Simulation summary

PtLiRbCl6 in P312 was studied in r2SCAN+rVV10, where its shortest Pt–Cl distance equals 2.33 angstrom, its shortest Li–Cl distance equals 2.52 angstrom and its shortest Rb–Cl distance equals 3.23 angstrom.
Within r2SCAN+rVV10, PbLiKCl4 in P21/m is found to have a shortest Li–Cl distance of 2.27 angstrom, a shortest Pb–Cl distance of 2.85 angstrom and a shortest K–Cl distance of 3.05 angstrom.
Within r2SCAN, SnInZnSc in Pmmm is found to have a shortest Sc–Sn distance of 3.03 angstrom and a shortest Zn–In distance of 3.03 angstrom.
PbAg2CaCl8 in P2/m was studied in r2SCAN+rVV10, where its shortest Ag–Cl distance equals 2.59 angstrom, its shortest Pb–Cl distance equals 2.67 angstrom and its shortest Ca–Cl distance equals 2.70 angstrom.
In2Pd2Y3 in Cmmm was studied in r2SCAN, where its nearest-neighbour spacing d(Pd–Pd) equals 2.71 angstrom, its shortest Pd–In distance equals 2.85 angstrom, its shortest Y–Pd distance equals 2.86 angstrom and its shortest Y–In distance equals 3.31 angstrom.
TlCaAcCl6 in P-31c was studied in r2SCAN+rVV10, where its shortest Ca–Cl distance equals 2.73 angstrom, its shortest Ac–Cl distance equals 2.89 angstrom and its shortest Tl–Cl distance equals 3.18 angstrom.
Within r2SCAN, HfTaSi in I4/mmm is found to have a nearest-neighbour spacing d(Ta–Ta) of 2.70 angstrom, a shortest Ta–Si distance of 2.73 angstrom and a shortest Hf–Si distance of 2.74 angstrom.
Within r2SCAN, GaRhCa2 in P21/m is found to have a shortest Rh–Ga distance of 2.44 angstrom, a shortest Ca–Rh distance of 3.03 angstrom and a shortest Ca–Ga distance of 3.06 angstrom.
ZnCeCsS3 in Cmcm was studied in r2SCAN+rVV10, where its shortest Zn–S distance equals 2.30 angstrom, its shortest Ce–S distance equals 2.84 angstrom and its shortest Cs–S distance equals 3.53 angstrom.
AgRbBrCl in Cmcm was studied in r2SCAN+rVV10, where its shortest Ag–Cl distance equals 2.57 angstrom, its shortest Ag–Br distance equals 2.81 angstrom and its shortest Rb–Cl distance equals 3.38 angstrom.
Within r2SCAN+rVV10, NpAgFrSe3 in Cmcm is found to have a shortest Ag–Se distance of 2.59 angstrom, a shortest Np–Se distance of 2.86 angstrom and a shortest Fr–Se distance of 3.67 angstrom.
ZrTaMn in Imma was studied in r2SCAN, where its nearest-neighbour spacing d(Mn–Mn) equals 2.63 angstrom, its shortest Ta–Mn distance equals 2.69 angstrom and its shortest Zr–Ta distance equals 3.10 angstrom.
InY6Si2Te3 in C2/m was studied in r2SCAN+rVV10, where its shortest Y–Si distance equals 2.88 angstrom, its shortest Y–In distance equals 3.04 angstrom and its shortest Y–Te distance equals 3.04 angstrom.
Within r2SCAN+rVV10, Al2GaSb3 in Cc is found to have a shortest Ga–Sb distance of 2.65 angstrom and a shortest Al–Sb distance of 2.66 angstrom.
Al3Zn3Nb in R-3m was studied in r2SCAN, where its nearest-neighbour spacing d(Al–Al) equals 2.73 angstrom, its shortest Nb–Al distance equals 2.73 angstrom and its nearest-neighbour spacing d(Zn–Zn) equals 2.73 angstrom.
VPbKBr6 in P-31c was studied in r2SCAN+U+rVV10, where its shortest V–Br distance equals 2.56 angstrom, its shortest Pb–Br distance equals 3.01 angstrom and its shortest K–Br distance equals 3.21 angstrom.
Fr2AgAuCl6 in I4/mmm was studied in r2SCAN+rVV10, where its shortest Au–Cl distance equals 2.34 angstrom, its shortest Ag–Cl distance equals 2.40 angstrom and its shortest Fr–Cl distance equals 3.65 angstrom.
Ce2Sm2C2Br2Cl3 in C2/m was studied in r2SCAN+rVV10, where its nearest-neighbour spacing d(C–C) equals 1.40 angstrom, its shortest Sm–C distance equals 2.22 angstrom, its shortest Ce–C distance equals 2.64 angstrom, its shortest Sm–Cl distance equals 2.77 angstrom, its shortest Ce–Cl distance equals 2.97 angstrom and its shortest Sm–Br distance equals 2.97 angstrom.
TiAs2 in I4/mcm was studied in r2SCAN, where its nearest-neighbour spacing d(As–As) equals 2.41 angstrom and its shortest Ti–As distance equals 2.71 angstrom.
Within r2SCAN, RbPaIrO6 in Imma is found to have a shortest Ir–O distance of 1.89 angstrom, a shortest Pa–O distance of 2.15 angstrom and a shortest Rb–O distance of 3.24 angstrom.
Zn4Pt5Rh in P4/mmm was studied in r2SCAN, where its shortest Pt–Zn distance equals 2.66 angstrom and its shortest Rh–Pt distance equals 2.76 angstrom.
ZrNiAs in P63/mmc was studied in r2SCAN, where its shortest Ni–As distance equals 2.24 angstrom and its shortest Zr–Ni distance equals 2.90 angstrom.
Within r2SCAN, TiO(SO4)·H2O in P212121 is found to have a shortest H–O distance of 0.97 angstrom, a shortest S–O distance of 1.46 angstrom and a shortest Ti–O distance of 1.75 angstrom.
In2Y2Sr in P4/mbm was studied in r2SCAN, where its nearest-neighbour spacing d(In–In) equals 3.04 angstrom, its shortest Y–In distance equals 3.24 angstrom and its shortest Sr–In distance equals 3.49 angstrom.